cadmium selenate (CdSeO4) (Pmn21), in the MgSeO4 lattice | DFT-HSE06 | calculated energy gap 4.30 eV
Cu2Au2SnPbO4 (C2) | DFT-PBEsol | ρ_calc 9.832 g/cm³ | ⟨d_NN⟩ 1.967 Å | lattice constant a 8.423 Å | cell parameter along the b axis 8.188 Å | cell parameter along the c axis 5.976 Å | conventional unit cell angle β 131.7 degrees
Sn3S2I2 (C2/m) | PET-MAD-S 1.6 (machine-learned potential) | ΔH_f -0.55 eV per atom
Cs2KInCl6 (R-3) | BLYP | frequency of the highest optical mode at Γ in the computed cell 245.0 cm-1
Mg3GeO (Pm-3m) | vdW-DF2 | lowest ω_opt(Γ) (< 0 if imaginary) 126.1 cm-1
K5CuSb2 (R-3m) | evGW0@r²SCAN | calculated E_g (direct) 2.015 eV
CdIn4Sb4Se (R3m) | SevenNet-l3i5 (machine-learned potential) | elastic tensor component C44 11.19 GPa | VRH Poisson's ratio 0.356 | polycrystalline longitudinal elastic wave velocity v_l 3.215 km/s | polycrystalline shear wave velocity 1.520 km/s | elastic Debye temperature θ_D 154.9 K
CrNiIrPt (Pmmm) | HISS (remark: doubtful) | lowest ω_opt(Γ) (< 0 if imaginary) 134.1 cm-1
Nb2Ru2CN2 (Imm2) | DFT-HSE06 | ΔH_f -0.28 eV per atom
HfTiCu (I4mm), -3% uniaxial strain parallel to [100] | DFT-r2SCAN | calculated energy gap 0.00 eV
TlNaCdO2 (C2/m) | MACE-MPA-0 (machine-learned potential) (remark: doubtful: the cell is unstable against strain in DFT) | modulus of rigidity (Hill average) 9.96 GPa | aggregate Young's modulus Y (VRH) 26.71 GPa | VRH Poisson's ratio 0.340 | polycrystalline longitudinal elastic wave velocity v_l 2.516 km/s | polycrystalline shear wave velocity 1.238 km/s | elastic Debye temperature θ_D 155.1 K
Si5C (I-4m2) | OFR2 | atomic volume 16.4 Å³/atom
Zr4N4At3Br (Fmm2) | optB88-vdW | electron effective mass 0.42 m₀
ordered ZrSi0.5Ge0.5O4 (I-4m2), under biaxial strain of +2% in the (110) plane | GW (G0W0@HSE06) | calculated energy gap 7.04 eV
GaAl3As4 (P-43m), +3% biaxial strain in the (001) plane, other dimensions held | DFT-r2SCAN | ⟨d_NN⟩ 2.505 Å | shortest Ga nearest-neighbour distance 2.513 Å | longest Ga bond length in the first coordination shell 2.513 Å
lanthanum indate (LaInO3) (P63/mmc), under biaxial strain of -1.2% in the (0001) plane | M06 | calculated E_g (direct) 4.291 eV